YAtCl<sub>2</sub> in C2/m, No. 12 | r²SCAN+SOC | valence spin splitting: 0.00 meV | valence spin splitting coefficient α: 0.00 eV Å | conduction spin splitting: 0.00 meV | conduction spin splitting coefficient α: 0.00 eV Å